{"compound": "quartz (silicon dioxide)", "space_group": "P3221, no. 154", "system": "silicon–oxygen divacancy (VSi–VO), charge -1, spin 1/2, about C1 symmetry", "method": "r²SCAN on HSE06 geometries", "sum of O atomic spin populations [electrons]": 0.98, "sum of Si atomic spin populations [electrons]": 0.01}
{"compound": "rutile titania", "space_group": "P42/mnm, no. 136", "system": "titanium vacancy defect (VTi), charge 0, spin 1, about C1 symmetry", "method": "PBEsol on HSE06 geometries", "remark": "the state is in doubt", "sum of O atomic spin populations [electrons]": 1.98, "sum of Ti atomic spin populations [electrons]": 0.02}